First-principles data

crystalline W3Ru/ZrO2 stack, with 4.5 O/nm² at the interface by r2SCAN meta-GGA (remark: a learned potential made the glass; this method failed its lab check) -> effective work function 4.453 eV
Pnma GdGaO3(001) on Fm-3m PoO2(110) by r²SCAN+rVV10 with HSE06 band edges (remark: 4f levels left out) -> valence band offset (film relative to the substrate) -0.40 eV